Ag2Rh5 [I4/mmm, #139], uniaxially strained by +2% along [001]; DFT (r2SCAN); minimum optical phonon frequency ω_min at the Γ point (imaginary modes negative): 60.86 cm⁻¹
Mg2STe [P3m1]; PET-OMAD-S (machine-learned potential); minimum optical phonon frequency ω_min at the Γ point (imaginary modes negative): 56.49 cm⁻¹